Q: What does SOGGA give for Nb3IrNi2 in P4/mmm, No. 123?
A: The DOS near EF (about ±0.4 eV) is 0.918 states/eV per atom.

Q: What does DFT-HSE06 give for Sn4SeS5 in Pm, No. 6?
A: The DOS near EF (about ±0.4 eV) is 0.256 states/eV per atom.

Q: What does rVV10 give for CuAg3Br4Cl4 in C2/m, No. 12 (remark: doubtful)?
A: The DOS near EF (about ±0.4 eV) is 0.577 states/eV per atom, the largest single-site spin moment (m_max) is 0.473 Bohr magnetons and the alloy formation enthalpy from the P2/m parent compounds AgBrCl and CuBrCl is -9.405 meV/atom.

Q: What does DFT-HSE06 give for Ba2N2Cl in C2/c, No. 15 (remark: doubtful: a missing or small moment may come from starting with too little spin, or none)?
A: The DOS near EF (about ±0.4 eV) is 0.163 states/eV per atom.